r2SCAN+rVV10 predicts that Bi2 Sb1 Se3 (space group P-3m1) has an average partial charge on bismuth by Bader partitioning of 1.09 e, an average partial charge on antimony by Bader partitioning of 0.07 e and an average partial charge on selenium by Bader partitioning of -0.75 e.

r2SCAN gives Ni3 Rh1 V1 (space group Cm) an average partial charge on vanadium by Bader partitioning of 1.19 e, an average partial charge on nickel by Bader partitioning of -0.18 e and an average partial charge on rhodium by Bader partitioning of -0.64 e.

r2SCAN gives Fe2 Nb1 Zr1 (space group Fm-3m) an average partial charge on zirconium by Bader partitioning of 1.31 e, an average partial charge on niobium by Bader partitioning of 0.59 e and an average partial charge on iron by Bader partitioning of -0.95 e.

r2SCAN predicts that Fe7 Ge3 (space group C2/m) has an average partial charge on iron by Bader partitioning of 0.19 e and an average partial charge on germanium by Bader partitioning of -0.45 e.

r2SCAN predicts that NiCuZn2 (space group Fm-3m) has an average partial charge on nickel by Bader partitioning of -0.28 e, an average partial charge on copper by Bader partitioning of -0.12 e and an average partial charge on zinc by Bader partitioning of 0.20 e.

r2SCAN+rVV10 predicts that Nb1 Sb5 U3 (space group P6_3/mcm) has an average partial charge on uranium by Bader partitioning of 1.37 e, an average partial charge on niobium by Bader partitioning of 0.84 e and an average partial charge on antimony by Bader partitioning of -0.99 e.

r2SCAN predicts that Ga8 Sn1 Zn6 (space group R-3) has an average partial charge on zinc by Bader partitioning of 0.05 e, an average partial charge on gallium by Bader partitioning of -0.06 e and an average partial charge on tin by Bader partitioning of 0.18 e.

r2SCAN gives Cu1 Ga1 Zn5 (space group C2/c) an average partial charge on copper by Bader partitioning of -0.19 e, an average partial charge on zinc by Bader partitioning of 0.06 e and an average partial charge on gallium by Bader partitioning of -0.11 e.

r2SCAN predicts that BiTeO4 (space group C2/c) has an average partial charge on bismuth by Bader partitioning of 1.96 e, an average partial charge on tellurium by Bader partitioning of 2.90 e and an average partial charge on oxygen by Bader partitioning of -1.21 e.

r2SCAN gives Os1 Th2 Zn1 (space group P2_1/m) an average partial charge on thorium by Bader partitioning of 1.41 e, an average partial charge on osmium by Bader partitioning of -2.01 e and an average partial charge on zinc by Bader partitioning of -0.80 e.

r2SCAN gives Ga9 Rh3 Y2 (space group Cmcm) an average partial charge on yttrium by Bader partitioning of 1.62 e, an average partial charge on rhodium by Bader partitioning of -1.10 e and an average partial charge on gallium by Bader partitioning of 0.01 e.

r2SCAN predicts that Ga1 Ir4 Ta3 (space group Pmmm) has an average partial charge on tantalum by Bader partitioning of 1.39 e, an average partial charge on iridium by Bader partitioning of -1.19 e and an average partial charge on gallium by Bader partitioning of 0.58 e.